Calculated properties

r²SCAN predicts that CoNiGe (Pnma) has a largest sphere-integrated spin magnetisation of 1.10 μB and an energy of the lowest competing magnetic order relative to the lowest altermagnetic order of -31 meV per magnetic atom. r²SCAN gives Yb3Co2H12 (P-3m1, No. 164) a free-carrier plasma energy without interband screening of 0.77 eV, a smallest eigenvalue of the unscreened plasma frequency tensor of 0.68 eV, a ħω of the lowest plasmon of 14.23 eV, an αs (opaque sample) of 80 %, a light transmittance τv of a 10 nm layer of 87 % and a hyperbolic bandwidth of 0.00 eV. r²SCAN predicts that Np2O(PO4)2 (Cmce, No. 64) has a b-axis electron effective mass of 8.5 m₀, an electron effective mass along a of 13 m₀ and an electron effective mass me* along the c direction of 24 m₀. r²SCAN gives TiMnAs (P-62m) a mean net atomic charge of Ti from Bader analysis of 1.29 e, a mean net atomic charge of Mn from Bader analysis of 0.26 e and a mean net atomic charge of As from Bader analysis of -1.54 e. r²SCAN gives MnAlGe (Cm, No. 8) a ρλ along the worst axis of 41.7 ×10⁻¹⁶ Ω m². r2SCAN+U gives TlSrCeCl6 (P-31c, No. 163) a nearest-neighbour bond length d(Ce–Cl) of 2.78 Å, a nearest-neighbour bond length d(Sr–Cl) of 2.90 Å and a nearest-neighbour bond length d(Tl–Cl) of 3.24 Å. r²SCAN predicts that BaSr2Au2 (P21/m, No. 11) has a per-atom electron population of the occupied Ba(5p) states of 6.0, a centre of gravity of the occupied Ba 5p states with respect to the Fermi energy of -14.45 eV, a per-atom electron population of the occupied Au(5d) states of 9.9 and a centre of gravity of the occupied Au 5d states with respect to the Fermi energy of -4.74 eV. r2SCAN+U+rVV10 predicts that Rb2CdFeCl6 (C2/m, No. 12) has a magnetization M of 0.00 μB per atom. r2SCAN with spin–orbit coupling predicts that half-Heusler TiCoSb has an energy separation between the VBM and the split-off band of 0.055 eV, a spin-orbit-induced spin splitting in the valence band of 0.00 meV, a conduction-band spin splitting of 5 meV and a spin-splitting parameter α of the conduction band of 0.10 eV Å. r²SCAN gives AgIn4Ga5 (C2) a plasma energy of 6.32 eV, a Fermi-surface rms average of vF of 9.43 ×10⁵ m/s, a ρ0 × λ of 12.4 ×10⁻¹⁶ Ω m², a minimum plasma energy ħω_p of 5.73 eV, a maximum plasma frequency of 7.02 eV and a best-axis ρλ of 10.8 ×10⁻¹⁶ Ω m². r2SCAN+rVV10 gives Li2Y2USe6 (C2/m, No. 12) a nearest-neighbour bond length d(U–Se) of 2.81 Å, a nearest-neighbour bond length d(Li–Se) of 2.82 Å and a nearest-neighbour bond length d(Y–Se) of 2.84 Å. HSE gives AgGa2VO6 (C2/c, No. 15) a calculated bandgap of 3.74 eV.